{"compound": "titanium niobium oxide (TiNbO4)", "space_group": "I-4m2", "system": "zirconium substituting for titanium (ZrTi), sublattice concentration 1/5", "method": "PBEsol", "remark": "doubtful", "density of states N(E) averaged over approximately E_F ± 0.4 eV [states/eV per atom]": 0.478, "spin polarization ratio near the Fermi energy [%]": 43.57}
{"compound": "(10-10)-oriented wurtzite MgO surface", "space_group": "P63mc", "system": "8.6-Å-thick slab", "experiment": "MgO (Fm-3m): mean surface energy = 1 J/m² (298 K, in vacuum or inert gas)", "method": "PBEsol", "surface formation energy [J/m²]": 1.4}
{"compound": "Ti2AlC MAX phase", "space_group": "P63/mmc", "system": "(11-20) surface, 6.1 Å film", "method": "optB88-vdW", "work function [eV]": 3.1}
{"compound": "Hf2TaC3", "space_group": "Immm", "system": "neutral C vacancy (site 2 of 2), 30-atom cell", "method": "PBEsol", "density of states N(E) averaged over approximately E_F ± 0.4 eV [states/eV per atom]": 0.221}
{"compound": "2H-Se2W", "system": "arsenic substituting for selenium (AsSe), 1-in-16 doping, with -0.5% equibiaxial strain parallel to (0001)", "experiment": "undoped Se2W (layer-type, P63/mmc): band gap = 1.2 eV", "method": "LDA", "computed largest eigenvalue gap in the neighborhood of the Fermi level [eV]": 0.590, "computed energy of the lowest unoccupied state relative to the highest occupied state [eV]": 0.000}
{"compound": "Mg2SSe", "space_group": "R3m", "system": "(11-20) surface, 14.2 Å film", "method": "PBE", "remark": "doubtful: it includes the strain energy of another functional's geometry", "surface formation energy [J/m²]": 0.5}
{"compound": "PdSi", "space_group": "P213", "experiment": "PdSi (Pnma): density = 7.69 g/cm³", "method": "PBE", "a-axis lattice constant [Å]": 4.884, "ρ_calc [g/cc]": 7.666, "nearest-neighbor distance averaged over all atoms [Å]": 2.581, "minimum nearest-neighbour distance [Å]": 2.581}
{"compound": "cadmium zinc oxide (CdZn5O6)", "space_group": "P3m1", "system": "neutral vacant zinc site (VZn) (site 3 of 5), periodic cell with 48 atoms", "method": "r²SCAN", "remark": "doubtful: the moment doesn't fit the electron count, so bands are partly filled on this k-mesh", "net spin magnetic moment per cell [μ_B]": 1.75, "largest single-site spin moment (m_max) [μ_B]": 0.343}
{"compound": "Ag3Cd", "space_group": "P63/mmc", "system": "(0001) surface, 7.1 Å film", "method": "PET-OMat-S (machine-learned potential)", "surface formation energy [J/m²]": 0.7}
{"compound": "Ti3Pd5", "space_group": "P4/mmm", "system": "(110) surface, 9.3 Å film", "method": "r²SCAN", "work function [eV]": 4.4}
{"compound": "CSi3", "space_group": "Imm2", "system": "neutral vacant carbon site (VC), periodic cell with 40 atoms", "method": "r²SCAN", "average outward movement of the atoms coordinating the defect site [Å]": -0.182, "largest displacement magnitude among host-lattice atoms [Å]": 1.242}
{"compound": "ordered MoSe1.5Te0.5", "system": "2D sheet", "method": "HSE06", "computed band gap E_g [eV]": 1.8}
{"compound": "magnesium cadmium zinc sulfide (MgCdZn2S4)", "space_group": "P3m1", "system": "(11-20) surface plane, 5.9-Å-thick slab", "method": "PBEsol", "nearest-neighbor distance averaged over all atoms [Å]": 2.313, "z_max − z_min of the slab's atomic positions [Å]": 4.378, "minimum nearest-neighbour distance [Å]": 2.239}
{"compound": "S3Sb2", "space_group": "P-3m1", "method": "rev-vdW-DF2", "hole effective mass (harmonic mean over directions) [m₀]": 0.642}
{"compound": "zirconium tantalum boride (ZrTaB2)", "space_group": "R-3m", "system": "chlorine substituting for boron (ClB), dopant: Cl, 7.14%", "method": "PBE", "density of states N(E) averaged over approximately E_F ± 0.4 eV [states/eV per atom]": 0.280}
{"compound": "barium strontium titanium oxide (BaSrTi2O6)", "space_group": "Amm2", "system": "nitrogen substituting for oxygen (NO) (site 4 of 4), dopant: N, 8.33%", "method": "PBEsol", "a-axis lattice constant [Å]": 3.910, "cell length b [Å]": 7.910, "lattice parameter c [Å]": 8.077, "⟨d⟩ from the doped site to its 2 NNs [Å]": 1.985, "lattice volume change on a per-atom basis [%]": 1.427}
{"compound": "(1 0 0)-oriented t-HfO2 surface", "system": "5.3-Å-thick slab", "experiment": "bulk HfO2 (phase not stated): band gap = 5.65 eV (300 K)", "method": "PBE", "computed band gap E_g [eV]": 2.5}
{"compound": "CuGaBr4", "space_group": "P2/m", "method": "HSE06", "computed smallest direct gap [eV]": 1.669}
{"compound": "AlAsGaP", "space_group": "Pmm2", "system": "neutral antisite gallium on the arsenic sublattice (GaAs), periodic cell with 32 atoms", "method": "PBEsol", "remark": "doubtful", "net spin magnetic moment per cell [μ_B]": 0.220, "largest single-site spin moment (m_max) [μ_B]": 0.042}
{"compound": "Ni-Cu-Sn compound Ni2CuSn", "space_group": "Ama2", "system": "(1 0 0) surface plane, 8.5-Å-thick slab", "method": "r2SCAN+rVV10", "density of states N(E) averaged over approximately E_F ± 0.2 eV [states/eV per atom]": 0.630}
{"compound": "CHf5N5Nb", "space_group": "P3m1", "system": "zirconium substituting for hafnium (ZrHf) (site 4 of 5), sublattice concentration 1/15", "method": "AM05", "density of states N(E) averaged over approximately E_F ± 0.4 eV [states/eV per atom]": 0.299}
{"compound": "bismuth ruthenium oxide (BiRuO3)", "space_group": "R3c", "system": "(11-20) surface plane, 8.7-Å-thick slab", "method": "PBE", "work function [eV]": 4.6}
{"compound": "Ge2Sb2SnTe6", "space_group": "Cm", "system": "bismuth substituting for germanium (BiGe) (site 1 of 2), sublattice concentration 1/6", "method": "LDA", "remark": "doubtful: it includes the strain energy of another functional's geometry", "substitution energy E_sub [eV]": 0.2}
{"compound": "Hf2Ta3", "space_group": "C2/m", "system": "(100) surface, 6.9 Å film", "method": "LDA", "nearest-neighbor distance averaged over all atoms [Å]": 2.717, "z_max − z_min of the slab's atomic positions [Å]": 5.111, "minimum nearest-neighbour distance [Å]": 2.665}